a film of Al (110) on NbAu2 (10-11) was studied in r2SCAN+rVV10, where its work of separation equals 2.94 J/m², its shortest distance across equals 2.40 Å and its contact potential equals -0.542 eV. Im-3m W(110) on Fd-3m HfMo2(111), fit 3 was studied in r2SCAN+rVV10, where its work of separation equals 6.01 J/m², its shortest distance across equals 2.51 Å and its contact potential equals 0.0880 eV.